Computed values

Task: estimate the PBE result for an Ag atom occupying a Mg lattice site in MgHfB$_4$ (Pmmm) (1/4 substitution).
Answer: electronic DOS in a window of about ±0.4 eV centered on the Fermi energy 0.214 states/eV per atom

Task: estimate the PBE result for a neutral Al vacancy (11-fold site) in Pt2Al3 (P-3m1) (under -0.8% of biaxial strain in the (0001) plane, 30-atom cell).
Answer: electronic DOS in a window of about ±0.4 eV centered on the Fermi energy 0.257 states/eV per atom

Task: estimate the optB86b-vdW result for a neutral S monovacancy (site 7 of 7) in ordered Ta$_{0.75}$Nb$_{0.25}$S$_{1.75}$Se$_{0.25}$ (P3m1) (simulation box of 36 atoms) (remark: doubtful).
Answer: electronic DOS in a window of about ±0.4 eV centered on the Fermi energy 0.595 states/eV per atom

Task: estimate the SCAN result for an ultrathin sheet of ordered PbSnSe$_{2.5}$S$_{0.5}$.
Answer: electronic DOS in a window of about ±0.4 eV centered on the Fermi energy 0.300 states/eV per atom

Task: estimate the r2SCAN result for Au$_3$Cu$_3$Sn$_5$Bi (P3m1).
Answer: electronic DOS in a window of about ±0.4 eV centered on the Fermi energy 0.346 states/eV per atom

Q: What does LAK give for a neutral N interstitial in HfZrN2 (P-3m1) (32-atom cell)?
A: The electronic DOS in a window of about ±0.4 eV centered on the Fermi energy is 0.233 states/eV per atom.

Q: What does optB86b-vdW give for ordered Sn$_{0.25}$Si$_{0.25}$Ge$_{0.5}$ (P3m1)?
A: The electronic DOS in a window of about ±0.4 eV centered on the Fermi energy is 0.082 states/eV per atom.

Q: What does PBEsol give for rocksalt tantalum(IV) carbide?
A: The electronic DOS in a window of about ±0.4 eV centered on the Fermi energy is 0.308 states/eV per atom.

Q: What does LDA give for a neutral H interstitial in CuO (P42/mmc) (32-atom cell)?
A: The electronic DOS in a window of about ±0.4 eV centered on the Fermi energy is 0.510 states/eV per atom.

Task: estimate the SCAN result for Rb$_2$Hg$_7$ (P$\bar{3}$m1).
Answer: electronic DOS in a window of about ±0.4 eV centered on the Fermi energy 0.339 states/eV per atom

Task: estimate the rev-vdW-DF2 result for TiMoS$_2$Te$_2$ (P3m1).
Answer: electronic DOS in a window of about ±0.4 eV centered on the Fermi energy 0.477 states/eV per atom

Q: What does PBE+D3(BJ) give for a Hf atom occupying a Nb lattice site in SbNbS$_4$ (P$\bar{6}$m2) (1/4 substitution)?
A: The electronic DOS in a window of about ±0.4 eV centered on the Fermi energy is 0.567 states/eV per atom.

Task: estimate the revPBE result for PtAg (P$\bar{6}$m2) (remark: doubtful).
Answer: electronic DOS in a window of about ±0.4 eV centered on the Fermi energy 0.478 states/eV per atom

Task: estimate the PBEsol result for a Ta atom occupying a Hf lattice site in MgZn2-type HfAl$_2$ (1/12 substitution).
Answer: electronic DOS in a window of about ±0.4 eV centered on the Fermi energy 0.359 states/eV per atom

Q: What does PBEsol give for a neutral Ir-on-Li antisite defect in LiIrGa$_2$ (I4/mmm) (+1.5% biaxial strain in the (001) plane, 32-atom supercell)?
A: The electronic DOS in a window of about ±0.4 eV centered on the Fermi energy is 0.323 states/eV per atom.

Task: estimate the r2SCAN+rVV10 result for tantalum(IV) selenide (P6$_3$/mmc) (remark: doubtful).
Answer: electronic DOS in a window of about ±0.4 eV centered on the Fermi energy 0.619 states/eV per atom